Formula & Theory & Remark & Log10 of the rate of crossing the barrier through the sheet in s⁻¹ (from where it lands, 25 °C) & Log10 of the rate of crossing the barrier through the sheet in s⁻¹ (from where it lands, 400 °C) \\
\hline
single Cl atom with free-standing divacancy-containing graphene & transition-state theory on RPBE-D3(0) on r2SCAN+rVV10 geometries & not checked against measurements; bonds of the sheet break open; rough, by a factor of ten or more; no tunnelling & -27.9 & -5.6 \\